{"compound": "Li7ZnB3N6", "space_group": "C2, no. 5", "method": "r2SCAN+rVV10", "net magnetic moment [μB per atom]": 0.00}
{"compound": "NaZnP", "space_group": "P213", "method": "HSEsol", "net magnetic moment [μB per atom]": 0.00}